Calculations on La4CoIn (F-43m, no. 216) with LDA yield a magnetic moment of 0.00 μB/atom.
Calculations on Rh2As (Pnma, no. 62) with PBEsol yield a magnetic moment of 0.00 μB/atom.
Calculations on Gd3Y5O12 (P1, no. 1) with r2SCAN (remark: the magnetic order is undecided) yield a magnetic moment of 0.35 μB/atom.
With r2SCAN, we obtain for Pd3PtBi4 (Cm, no. 8) a magnetic moment of 0.00 μB/atom.
Calculations on TaNb6Al (Cmmm, no. 65) with r2SCAN yield a magnetic moment of 0.00 μB/atom.
With r2SCAN, we obtain for Nb5Si3 (P63/mcm) a magnetic moment of 0.00 μB/atom.
With r2SCAN, we obtain for LiHgAsO4 (I-4, no. 82) a magnetic moment of 0.00 μB/atom.
With HSE06, we obtain for MgS2O7 (P-1, no. 2) a magnetic moment of 0.00 μB/atom.
With r2SCAN, we obtain for Gd2Te5 (Cmcm, no. 63) (remark: the magnetic order is undecided) a magnetic moment of 0.00 μB/atom.
Calculations on La3Ni2Cu9 (Immm, no. 71) with r2SCAN yield a magnetic moment of 0.00 μB/atom.
With r²SCAN+rVV10, we obtain for TmAgSn (P6_3mc, no. 186) (remark: 4f moments left out) a magnetic moment of 0.00 μB/atom.
Calculations on Ta3SnC (Cmcm) with r2SCAN yield a magnetic moment of 0.00 μB/atom.